| compound | space group | case | functional | remark | result |
|---|---|---|---|---|---|
| gaseous WHCl2 | - | name: dichlorohydridotungsten | binary-encounter-Bethe (BEB) theory on G0W0 levels//ωB97X-D3(BJ) | not checked against measurements | peak value of the total electron ionisation cross-section Q<sub>ion</sub> 13.0 Å²; electron impact energy at maximum σ<sub>ion</sub> 66 eV |
| zircon-type ZrSiO<sub>4</sub> | - | N<sub>O</sub>–N<sub>O</sub>, charge -1, spin 1/2, about C1 symmetry, nucleus: O with 1 Si at 1.62 Å and 2 Zr at 2.21 to 2.24 Å, 2.87 Å from the atom with the most spin | PBEsol on HSE06 geometries | this charge is never the stable one; the sign means little, as η is near 1 | nuclear quadrupole coupling constant of ¹⁷O 2.36 MHz |
| transition state of the gas-phase abstraction Cu(P(CH3)3)Cp + OH → Cu(P(CH2)(CH3)2)Cp + H2O | - | doublet PES | ωB97X-D3(BJ) | - | interatomic distance R(C-H) of the cleaving bond 1.97 Å; Mayer bond order of the breaking C–H bond 0.21; length of the developing oxygen–hydrogen bond 1.00 Å; Mayer bond order (MBO) of the O–H bond being formed 0.85 |
| the reaction Mo(acac)3* + O* → Mo(acac)2* + CH3C(O)2CHC(CH3)O* on Mo(110) precovered with 6.8 O per nm² | - | 1.75 nm² cell, acac: acetylacetonate | RPBE//rev-vdW-DF2 | a lower path, on which other bonds change too, may exist; the clean surface's cell may differ in width; the clean surface's value is doubtful | change in apparent activation energy relative to the clean surface, both measured from the gas phase 2.31 eV |
| a-TiSi<sub>2</sub>O<sub>6</sub> | - | one NH3 molecule, most stable site in a single supercell, center 2.16 Å from the nearest unperturbed host atom, shortest guest–host distance d(N–Ti) = 2.27 Å | rev-vdW-DF2 on r2SCAN+rVV10 geometries | not checked against measurements; a learned potential made the glass; bonds of the glass change | solution energy (relative to the free gas, negative if bound) -1.01 eV |
| single Si vacancy in the near-interface region of SiO<sub>2</sub> on (111)-oriented Si | - | on the Si side, 4.9 Å from interface 1, site with 4 Si nearest neighbors, Fermi level at the Si valence band maximum, Si reservoir | r2SCAN | one site in one model; a nearby site is lower; a lower state of another sort isn't counted; not checked against measurements | ΔE<sub>f</sub>, charge state +1 3.78 eV; ΔE<sub>f</sub>, charge state 0 3.64 eV; ΔE<sub>f</sub>, charge state -1 4.24 eV |
| gas-phase conversion of Mo(NH<sub>2</sub>)<sub>3</sub>Cl<sub>2</sub> to Mo(NH<sub>2</sub>)<sub>4</sub>Cl via protonolysis by NH<sub>3</sub> with release of HCl | - | - | ωB97X-D3(BJ) | - | reacting Mo-Cl bond length in reactant 1 2.34 Å; Mo–Cl Mayer bond order in the first reactant (reacting bond) 1.01; net charge on the Mo atom in reactant 1 by Hirshfeld partitioning 0.75 e; length of the reacting H–N bond in the second reactant 1.01 Å; Mayer's bond order for the reacting hydrogen-nitrogen bond in the second-listed reactant 1.00 |
| RuO<sub>2</sub> | P4<sub>2</sub>/mnm | rutile structure, shear on the (110) plane in the [001] direction, remaining stresses relaxed to zero | r2SCAN | this method missed its lab check; run without spin, though a magnetic state lies lower at the highest stress; in r2SCAN an instability sets in before the peak; the crystal gives way abruptly | ideal shear strength (first maximum of the true stress) 29.8 GPa |
| the aqueous cleavage of the Si-O bond of SiF3-OSiH3 (a cluster model of SiO2) by H2O2 (keeping its O-O bond) | - | 3 further explicit waters, etchant at 1 mol/L, an alternative to the lowest path found, associative path | r2SCAN-D4/SMD//B3LYP-D4 | this method missed its lab check | Gibbs free energy of activation ΔG‡ at 25 °C for the greatest climb from the reactants or any previously reached minimum 52.4 kJ mol⁻¹ |
| Ga-Zn-O in the amorphous phase (Ga:Zn at. ratio 2:1) | - | O atom (bonded to 3 Ga; 3.89 Å from the defect) at an O vacancy holding one H (charge +1; as H on metal; the missing O was bonded to 2 Ga and 1 Zn; nearest metals Ga at 1.7 Å, Zn at 1.8 Å, Ga at 3.0 Å, Zn at 3.3 Å and Ga at 3.5 Å) | LAK on r2SCAN geometries | such values missed their lab check; a learned potential made the glass | C_Q(¹⁷O) 4.68 MHz |
| entrance-channel complex of the gas-phase HfH<sub>2</sub>Cl<sub>2</sub> + BH<sub>3</sub> → HfH<sub>3</sub>Cl + BH<sub>2</sub>Cl exchange reaction | - | multiplicity = 1 | PW6B95-D3(BJ)//ωB97X-D3(BJ) | not checked against measurements | enthalpy change from the free reactants at 298 K -237.7 kJ mol⁻¹ |
| HfSiO4 | I41/amd | La on Hf's site next to interstitial H, in its lowest form at each charge | DD-r2SCAN | the supercell may bias an open shell's anisotropy; not checked against measurements | lowest diagonal component of the elastic dipole tensor in its principal axes, for charge state +1 and a Fermi level at the valence band edge (positive if it swells the crystal) 25.0 eV; intermediate principal value of the elastic dipole tensor (positive = expansive) for charge state +1, Fermi level at the VBM 30.1 eV; largest principal value of the elastic dipole tensor in charge state +1 with the Fermi level at the VBM (positive for lattice expansion) 35.1 eV |
| amorphous InGaZnO<sub>4</sub> surface with OH at an areal density of 6.9 nm⁻² | - | N atom (in C8H19N2OW; bonded to C and W) of the adsorbed product of the step O-W(NtBu)2(NMe2)* + H2O → O-W(NtBu)2(OH)* + HNMe2 (earlier: W(NtBu)2(NMe2)2 binds at O-H and loses NMe2 as HNMe2), surface coverage 0.86 nm⁻² | r2SCAN on r2SCAN+rVV10 geometries | one small patch, and a learned potential made the glass; the surface is metastable, as it has a lower form; the product may have lower forms | net Bader charge of the nitrogen atom in the ground state -1.16 e; Bader charge of N with the core hole (hole charge included) -1.07 e; change in adsorbate Bader electron population from the ground state to the core-hole state (overestimates electron transfer) 0.31 |
| hydroxylated rutile SnO<sub>2</sub>(110) with 4.7 terminal and 4.7 bridging OH groups per nm² | - | reaction O-H* + SnCl2 → O-SnCl* + HCl (first ligand exchange), periodic surface cell, 1.29 nm² | rev-vdW-DF2//r2SCAN+rVV10 | not checked against measurements; other bonds change too; sensitive to the slab's thickness | precursor-state adsorption energy before reaction (negative = bound) -1.23 eV |
| gaseous HOCO | - | name: hydroxyformyl radical | binary-encounter-Bethe (BEB) theory on G0W0 levels//ωB97X-D3(BJ) | not checked against measurements | total cross section for ionization by electron impact at 100 eV 4.95 Å²; total cross section for ionization by electron impact at 200 eV 4.29 Å²; total cross section for ionization by electron impact at 500 eV 2.70 Å²; total cross section for ionization by electron impact at 1000 eV 1.69 Å² |
| single Pd adatom on θ-TaN(0001) carrying a complete NH layer on the next N sites | - | - | transition-state theory on rev-vdW-DF2 | the same calculation in r2SCAN+rVV10 missed its lab check on barriers; an idealized termination; only a scale, as the barrier is under 3 kT | hop frequency per pathway in the easiest direction at 100 °C 7.1e+10 s⁻¹; hop frequency per pathway in the easiest direction at 250 °C 1.6e+11 s⁻¹; hop frequency per pathway in the easiest direction at 400 °C 2.6e+11 s⁻¹ |
| rhombohedral perovskite AlLaO<sub>3</sub> | - | Mg<sub>Al</sub>–Ca<sub>La</sub>, charge state 0 | r2SCAN | such values missed their lab check | initial-state O 1s core-level binding energy shift relative to the pristine crystal for an atom 4.1 Å from the defect center (higher value of 2 inequivalent site types at that distance) 0.10 eV; O 1s binding energy shift relative to defect-free bulk in the initial-state approximation (single atom 4.3 Å from the defect centre) 0.29 eV; O 1s binding energy shift relative to defect-free bulk in the initial-state approximation (single atom 5.0 Å from the defect centre) 0.35 eV |
| step RhCl(CO)<sub>2</sub>* + O* → RhCl(CO)* + CO<sub>2</sub>* on Rh(211) with a preadsorbed O coverage of 7.5 nm⁻² | - | cell cross-section 1.07 nm^2 | r2SCAN+rVV10//rev-vdW-DF2 | the same calculation in rev-vdW-DF2 missed its lab check on clean surfaces' barriers; the layer rearranges into a higher form than its reference, and a lower one may exist; the barrier may be too high, as the path starts above the reactants' lowest state; the barrier may be too low, as DFT didn't follow the whole path; the slab's lower magnetic state isn't used | activation barrier from reactants adsorbed at infinite separation 1.76 eV |
| bare, unpassivated (110) InP | - | Ru atom (in O3Ru; bonded to 3 O, and to In of the surface) of reacted RuO4 (split into O3Ru (on In and P) and O (on In and P)), surface coverage 0.68 nm⁻² | PBEsol ΔSCF on r2SCAN+rVV10 geometries | its lab check passed, but had no case like this; its calibration, in a metal, may not carry over; other products may be lower; less sure, as electrons probably drifted into a level that the hole pulls down; less sure for a transition metal in a compound | Ru 3d5/2 core-level binding energy (CLBE, from the surface's pre-adsorption vacuum level, aligned to one measured peak) 285.77 eV |
| Ti<sub>5</sub>Si<sub>3</sub> | P6<sub>3</sub>/mcm | Ga<sub>i</sub> | optB86b-vdW on r2SCAN geometries | not checked against measurements; it pushes an atom of Si off its site | E<sub>sol</sub>(Ga) vs. bulk Ga 0.37 eV |
| MeOH adsorbed on GaAs(100)-(2×2), ending in As dimers with one H each | - | molecularly adsorbed at 0.78 per nm² | r2SCAN+rVV10 | - | deformation energy of the substrate 0.01 eV; E(adsorbate in adsorbed geometry) − E(relaxed free adsorbate) 0.00 eV; interaction energy (E<sub>int</sub>) of the distorted fragments, adsorbate and surface -0.42 eV; nonlocal vdW term of the adsorption energy -0.16 eV; ZPE change on adsorption 0.02 eV; ω<sub>max</sub> of the adsorbate (harmonic) 3657 cm-1 |
| rutile TiO<sub>2</sub> | P4<sub>2</sub>/mnm | Na<sub>Ti</sub> | DD-RSH-CAM | - | d<sub>NN</sub>(Na–O) at q = -1 2.14 Å; off-center displacement of Na (charge state -1) 0.15 Å |
| CoSi | P2<sub>1</sub>3 | iodine trapped by the cobalt vacancy, I coordinated by 6 Co and 7 Si, one Si displaced from its site onto the Co sublattice, vacancy formation energy included, I referenced to I2 gas and removed Co to elemental Co | r2SCAN+rVV10 on rescaled r2SCAN geometries | not checked against measurements | solution energy E<sub>sol</sub> excluding zero-point energy 9.78 eV; E<sub>sol</sub> incl. r2SCAN ZPE 9.81 eV |
| bond-breaking step BH<sub>3</sub>* → BH<sub>2</sub>* + H* on boron-precovered iridium (211), 3.7 B nm⁻² | - | cell cross-section 1.09 nm^2 | harmonic transition-state theory on rev-vdW-DF2 | this method missed its lab check on clean surfaces' barriers; no saddle was found on the path | log10 of the reaction probability per incident gas molecule at 300 °C 0.0 |